First-principles data

We ran mBJ on MgSnZn8O10 (P-4) (remark: doubtful) and found that its hole eff. mass (directional harmonic avg.) is 2.681 mₑ.

We ran r²SCAN+D3(BJ)-ATM on ordered Cs2Sn0.5Ge0.5Cl6 (R-3m) (remark: doubtful) and found that its hole eff. mass (directional harmonic avg.) is 2.274 mₑ.

When Cs2PtCl5F (I4mm) is calculated with DFT (r2SCAN) (remark: doubtful), the hole eff. mass (directional harmonic avg.) is 3.553 mₑ.

We ran DFT (r2SCAN) on HfTi2SiO8 (Pm) and found that its hole eff. mass (directional harmonic avg.) is 1.882 mₑ.